DFT results

crystal & case & functional & remark & (+2/+1) charge transition level above the VBM of amorphous Si$_3$N$_4$ [eV] \\
\hline
O vacancy near the interface of SiO$_2$ on Si$_3$N$_4$ & at a depth of 0.4 Å in amorphous Si$_3$N$_4$ from interface 2, 2-fold coordinated by Si & DFT-r2SCAN & one site in one model; a metastable level in HSE06; the glass itself may hold the carrier; the same calculation in HSE06 missed its lab check & 0.29 \\